According to r2SCAN+D3(BJ), a sheet of HRhS2 [Pmn21] (2 layers) has a cleavage energy of 0.40 J/m². According to rVV10, a sheet of ZrTiSe2Te2 [P2/m] (2 layers) has a cleavage energy of 0.44 J/m². According to r2SCAN+rVV10, a sheet of TaCo2Te3 [P21/m] (2 layers) has a cleavage energy of 0.38 J/m². According to MACE-MPA-0+D3(BJ) (machine-learned potential), a sheet of SbS2 [C2/m] (2 layers) has a cleavage energy of 0.56 J/m². According to r2SCAN+D3(BJ), a sheet of NbMo3S4Se4 [Cm] (2 layers) has a cleavage energy of 0.49 J/m². At the r2SCAN+D3(BJ) level, a sheet of BiSb3Se4Te2 [Cm] (3 layers) shows a cleavage energy of 0.31 J/m². According to r2SCAN+rVV10, a sheet of CoSeBr [C2/m] (4 layers) has a cleavage energy of 0.31 J/m². At the r2SCAN+rVV10 level, a sheet of W2SeTe3 [P2/m] (4 layers) shows a cleavage energy of 0.40 J/m². At the rVV10 level, a sheet of WSTe [Imm2] (1 layer) shows a cleavage energy of 0.48 J/m². At the r2SCAN+D3(BJ) level, a sheet of cadmium dichloride (CdCl2) [R-3m] (3 layers) shows a cleavage energy of 0.20 J/m². According to r2SCAN+rVV10, a sheet of InPbClI2 [Cmcm] (3 layers) has a cleavage energy of 0.39 J/m². According to r2SCAN+D3(BJ), a sheet of HfTaS3Se [Pm] (1 layer) has a cleavage energy of 0.40 J/m².